* glassy InGaZnO$_4$, Zn atom (bonded to 4 O; 3.60 Å from the defect) at an O vacancy (charge 0; the missing O was bonded to 1 Ga and 2 Zn; nearest metals Zn at 1.8 Å, Zn at 2.4 Å, Ga at 3.5 Å, Zn at 3.6 Å and Zn at 3.6 Å): r²SCAN (remark: not checked against measurements; a learned potential made the glass; it may ionize in a larger cell; includes a lasting rearrangement of the glass; with the core hole its sign may differ) Zn 1s binding energy shift without final-state effects, relative to the Zn average in the defect-free film 0.43 eV, defect-induced initial-state shift in the Zn 1s binding energy of the same atom -0.01 eV
* amorphous ternary oxide containing indium and zinc in a mole ratio of 1 to 3, Zn atom (bonded to 4 O; 3.55 Å from the defect) at an O vacancy holding one H (charge +1; as H on metal; the missing O was bonded to 1 In and 3 Zn; nearest metals Zn at 1.9 Å, Zn at 2.0 Å, In at 2.3 Å, Zn at 2.4 Å and Zn at 3.1 Å): r²SCAN (remark: not checked against measurements; a learned potential made the glass; without the cell's charged background, about 0.2 eV higher per unit of positive charge; with the core hole its sign may differ) Zn 1s binding energy shift without final-state effects, relative to the Zn average in the defect-free film -0.13 eV, defect-induced initial-state shift in the Zn 1s binding energy of the same atom 0.10 eV